First-principles data

Crystal; Space group; Case; Theory; Remark; Result
Co₃PtIr₂; P4/mmm; -; DFT-PBEsol; -; "single-crystal elastic constant C13 197.6 GPa; single-crystal elastic constant C33 405.9 GPa; single-crystal elastic constant C44 194.9 GPa; highest spin magnetic moment among all atomic sites 1.433 μB; Poisson's ratio from the Hill-averaged bulk and shear moduli 0.257; longitudinal wave velocity of the polycrystalline aggregate 5.459 km s⁻¹"
RhIrMnTa; I-4m2; neutral Mn vacancy (VMn), pure-element reservoirs, 32-atom supercell; DFT-PBEsol; -; formation enthalpy 1.78 eV
CuAgPS₄; I-4; substitutional Ge impurity at the P site (GeP), 1 of 5 replaced; r²SCAN+D3(BJ)-ATM; -; substitution energy 0.66 eV
In3AlAs2Sb2; Fmm2; neutral As-on-Al antisite, 32-atom cell, from the pure elements; MS-B86bl; doubtful: it includes the strain energy of another functional's geometry; formation enthalpy 1.79 eV
Ga3NPSb; P3m1; (11-20) surface, 7.5 Å film; DFT-HSE06; -; theoretical Eg^dir 0.946 eV
CdHgZn2S4; I-4; neutral Cd vacancy, 32-atom cell; DFT-r2SCAN; doubtful: the moment doesn't fit the electron count, so bands are partly filled on this k-mesh; "net spin magnetic moment per cell 1.194 μB; highest spin magnetic moment among all atomic sites 0.168 μB"
Al₂GaSc₃N₆; Cm; -; DFT-PBEsol; -; "modulus of rigidity (Hill average) 68.25 GPa; VRH Young's modulus 179.5 GPa; Poisson's ratio from the Hill-averaged bulk and shear moduli 0.315"
Al₂GaAg₃; Pmmn; (010) surface plane, 8.7 Å thick layer; DFT-r2SCAN; -; surface energy σ 0.96 J m-2
Ca4Bi4O8IBr2Cl; P1; -; DFT-r2SCAN; -; formation energy from the elements -2.15 eV per atom
AgSrBa₂; Pnma; (010) surface plane, 5.5 Å thick layer; DFT-r2SCAN; -; density of states within about 0.2 eV of the Fermi energy 1.179 states/eV per atom
La3Te2S; P-3m1; neutral S vacancy, 24-atom cell, from the pure elements; PET-OMat-S (machine-learned potential); -; formation enthalpy 4.74 eV
Engel's salt (KMgH₉C₂O₁₀); -; neutral Li at an interstitial site (Liᵢ), pure-element reservoirs, 46-atom supercell; DFT-HSE06; -; formation enthalpy 1.15 eV
In₆AuAg₂Ni₃Pd₃; R3; -; HISS; -; theoretical bandgap energy 0.00 eV
Ga2Se2Te; I41md; Bi substituting for Te, 1 in 6; DFT-PBEsol; -; substitution energy 1.19 eV
Zr4RhGa; I422; neutral Rh-on-Zr antisite, 24-atom cell, from the pure elements; SevenNet-0 (machine-learned potential); -; formation enthalpy -0.03 eV
Sr₂Ca₂SbBiO; I4mm; -; SevenNet-l3i5+D3(BJ) (machine-learned potential); -; B0 47 GPa
PdCo₇; P-6m2; neutral Co vacancy (VCo) (site 2 of 3), supercell of 24 atoms, under cobalt-rich conditions; DFT-PBEsol; -; formation enthalpy 1.83 eV
GaTi₆C; R-3; (11-20) surface plane, 7.7 Å thick layer; PET-OMat-S (machine-learned potential); -; surface energy σ 1.82 J m-2
CdAg₂P₂S₆; C2/c; 2D sheet, thickness of 2 layers; rVV10; doubtful; hole effective mass mh* harmonically averaged over directions 0.812 mₑ
Al₂FeLiO₆; C2/m; -; HISS; not the ground state; net magnetization 0.30 Bohr magnetons per atom
Pd₂Ge₃; Pnma; -; DFT-r2SCAN; -; formation energy from the elements -0.26 eV per atom
Mo₄Zr; I4/m; (100) surface plane, 7.2 Å thick layer; DFT-PBEsol; -; density of states within about 0.2 eV of the Fermi energy 0.918 states/eV per atom
In₆MgCa₂; P-3m1; (11-20) surface plane, 9.6 Å thick layer; DFT-PBEsol; -; surface energy σ 0.73 J m-2
BaLaTe2; P4/mmm; -; DFT-PBEsol; -; density of states within about 0.4 eV of the Fermi energy 0.512 states/eV per atom
LaO₂; Immm; -; DFT-HSE06; -; formation energy from the elements -2.92 eV per atom
Al₂InB₂As₅; P1; neutral B vacancy (VB) (site 1 of 2), pure-element reservoirs, 30-atom supercell; DFT-PBEsol; doubtful; formation enthalpy 1.05 eV
CuPtZr₄; -; (100) surface slab, roughly 10 Å in thickness, outermost Zr sites occupied by Ti; DFT-HSE06; -; density of states within about 0.2 eV of the Fermi energy 0.972 states/eV per atom
SiTe₂; -; neutral Te vacancy (VTe) (site 2 of 2) in a sheet, 24 atoms per supercell; DFT-HSE06; -; "geometric thickness (center to center of the outermost atoms) 4.282 angstrom; mean outward displacement of first-shell atoms from the defect site -0.018 angstrom; maximum atomic displacement in the host lattice 0.678 angstrom"
Cs₂PoBr₆; Fm-3m; substitutional Al impurity at the Po site (AlPo), 1 of 4 replaced; DFT-PBEsol; doubtful; "net spin magnetic moment per cell 0.500 μB; highest spin magnetic moment among all atomic sites 0.053 μB"
YPt2GaSi; P4/nmm; (100) surface, 4.1 Å film; DFT-PBEsol; -; surface energy σ 1.43 J m-2
Cu₂Cs₂SSe; Amm2; -; DFT-PBEsol; -; volume 33.9 A^3/atom
SnGeO₄; C2/m; (001) surface plane, 14.8 Å thick layer; HSE12; -; theoretical bandgap energy 4.63 eV